Simulation summary

Formula  Space group  Method  V/N [A^3/atom]
Zr₂ZnP  Amm2, orthorhombic  r2SCAN  18